When an N atom (bonded to 2 H and N, and to Hf of the surface; donating an H bond to O; one of 2 alike) of intact adsorbed N2H4 on bare (001) surface of monoclinic HfO2 (coverage 0.95 per nm²) is calculated with r²SCAN ΔSCF on r²SCAN+rVV10 geometries (remark: its lab check passed, but had no case like this; the surface is metastable, as it has a lower form), the core-level N 1s binding energy (from the vacuum level of the adsorbate-free surface, calibrated to one measured line) is 407.01 eV.
We ran PBEsol ΔSCF on r²SCAN+rVV10 geometries on an N atom (in a molecule with no bond to the surface; bonded to 2 C and Sn; accepting an H bond from N; one of 4 alike) of intact adsorbed Sn(NMe2)4 on β-Si3N4(0001) surface with 6.0 NH2 and 6.0 NH groups per nm² (coverage 0.67 per nm²) (remark: its lab check passed, but had no case like this) and found that its core-level N 1s binding energy (from the vacuum level of the adsorbate-free surface, calibrated to one measured line) is 403.08 eV and its core-level N 1s binding-energy shift (relative to the substrate's own line) is 2.53 eV.